PBEsol predicts that GaAl₂B₂N₅ (space group Cm) (under uniaxial strain of -2% in the [001] direction) has a me* of 0.45 m_e. PBE gives Ag₉InSnSb (space group P4mm) a volume per atom of 19 Å³/atom. PBEsol predicts that CdSn2O5 (space group Cmcm) (on the lattice of ZnSn2O5) (remark: doubtful) has a directionally averaged hole effective mass (harmonic mean) of 1.202 m_e. PBE gives Mn₃Co₃Sn₂ (space group Amm2) ((001)-plane biaxial strain: -3%) a magnetic moment of 1.3 Bohr magnetons per atom.